Simulation summary

Task: estimate the GGA-PBEsol result for the W_Ga defect in ZnInGaO4 (R3m) (ordered cell, defect charge +3) (remark: its small supercell probably lowers the symmetry).
Answer: distance from W to O (the 3 nearest O) 1.83 Å, stretching force constant between W and O (the 3 nearest O) 25.5 eV/Å², distance from W to O (the 4th to 5th nearest O) 1.92 Å and stretching force constant between W and O (the 4th to 5th nearest O) 12.3 eV/Å²